DFT results

formula & symmetry & system & theory & formation enthalpy [eV per atom] \\
\hline
Li2Fe2PAs & P4mm & spins ferromagnetic & PBE & -0.56 \\